First-principles data

Si [#12], ε_biax = +4.5% in the (001) plane
functional: PET-OMAD-S (machine-learned potential)
strain energy: 36.04 meV per atom
mean in-plane stress (negative in compression): 5.879 GPa

Al3BN2P2 [#115], ε_biax = +1.6% in the (001) plane
functional: r²SCAN
strain energy: 4.822 meV per atom
mean in-plane stress (negative in compression): 3.685 GPa

RbScGeCl6 [#149], ε_biax = -2.25% in the (10-10) plane
functional: r²SCAN
strain energy: 1.569 meV per atom
mean in-plane stress (negative in compression): -0.358 GPa

wurtzite ZnSe [P63mc], -0.5% uniaxial strain along [11-20]
functional: rMS-RPBEl
strain energy: 0.132 meV per atom
uniaxial normal stress (compression negative): -0.376 GPa

ordered In0.5Al0.5N [#156], +1.5% axial strain in the [0001] direction
functional: r²SCAN
strain energy: 2.511 meV per atom
uniaxial normal stress (compression negative): 4.253 GPa

Ag2HgSnS2Se2 [#42], ε_biax = +2.4% in the (001) plane
functional: rVV10
strain energy: 3.132 meV per atom
mean in-plane stress (negative in compression): 0.753 GPa

TlTeS [P1], +1.5% biaxial strain in the (001) plane
functional: GGA-PBEsol
strain energy: 0.914 meV per atom
mean in-plane stress (negative in compression): 0.341 GPa

Y6WO12 [R-3], -2.4% uniaxial strain along [0001]
functional: PET-MAD-S 1.6 (machine-learned potential)
strain energy: 5.643 meV per atom
uniaxial normal stress (compression negative): -5.651 GPa

Cd3ZnSeTe3 [#160], ε_biax = -0.75% in the (10-10) plane
functional: Stillinger-Weber (force field)
strain energy: 0.974 meV per atom
mean in-plane stress (negative in compression): -0.672 GPa

Mg2NF [I41/amd], -1% biaxial strain in the (110) plane
functional: PET-OMat-S (machine-learned potential)
strain energy: 1.637 meV per atom
mean in-plane stress (negative in compression): -2.360 GPa

wurtzite BeS, ε_biax = -1.5% in the (11-20) plane
functional: r²SCAN
strain energy: 4.764 meV per atom
mean in-plane stress (negative in compression): -3.465 GPa

ordered ScTe0.5Se1.5 [#1], ε_biax = -3% in the (010) plane
functional: GGA-PBEsol
strain energy: 10.17 meV per atom
mean in-plane stress (negative in compression): -2.346 GPa